Simulation summary

monoclinic SnGeSSe (P21/m) / rev-vdW-DF2 / mean interlayer d-spacing 11.31 Å
monoclinic Mo3S4Se2 (Cm) / PBE+D3(BJ) / mean interlayer d-spacing 6.130 Å
monoclinic WNbS4 (C2/m) / PBE+D3(BJ) / mean interlayer d-spacing 5.967 Å
monoclinic GaIn2Se2S (Cm) / PBE+D3(BJ) / mean interlayer d-spacing 8.128 Å
monoclinic Bi2Sb4Se3Te6 (C2/m) / PBE+D3(BJ) / mean interlayer d-spacing 9.803 Å
monoclinic Sn2Zr2S5Se3 (Pm) / PBE+D3(BJ) / mean interlayer d-spacing 5.871 Å
monoclinic NbZrHfTe6 (Cm) / PBE+D3(BJ) / mean interlayer d-spacing 6.541 Å
tolbachite (CuCl2) / r2SCAN+D3(BJ) / mean interlayer d-spacing 5.729 Å